Computed values

We ran HSE06 on K₂CuAs (Cmcm) and found that its highest phonon frequency at q = 0 for the cell used in the calculation is 269.3 cm^-1.
We ran PBEsol on ZrTiSe₄ (P1̄) and found that its highest phonon frequency at q = 0 for the cell used in the calculation is 270.6 cm^-1.
We ran PBEsol on CuAgIn2Se4 (I-4) and found that its highest phonon frequency at q = 0 for the cell used in the calculation is 209.1 cm^-1 and its formation energy referenced to the I4̄2d phases of CuInSe₂ and AgInSe₂ is 3.133 meV atom⁻¹.
When Li₂HfIn₃ (P4/mmm) is calculated with PET-OMAD-S (machine-learned potential), the highest phonon frequency at q = 0 for the cell used in the calculation is 344.6 cm^-1.
When KRbCrH₅ (Pmmm) is calculated with optPBE-vdW (remark: not the ground state), the highest phonon frequency at q = 0 for the cell used in the calculation is 1484 cm^-1 and the largest single-site spin moment (m_max) is 2.882 μB.
When CdSnS₂ (Pmc2₁) (in the unit cell of PbSnS₂) is calculated with r2SCAN+rVV10, the highest phonon frequency at q = 0 for the cell used in the calculation is 279.9 cm^-1.
We ran r2SCAN on chalcopyrite Ga₂AsP and found that its highest phonon frequency at q = 0 for the cell used in the calculation is 369.2 cm^-1.
When In₂GaAlP₂As₂ (Cm) is calculated with r2SCAN, the highest phonon frequency at q = 0 for the cell used in the calculation is 419.3 cm^-1 and the formation energy referenced to the Cm phases of In₃AlP₂As₂ and Ga₃AlP₂As₂ is 23.29 meV atom⁻¹.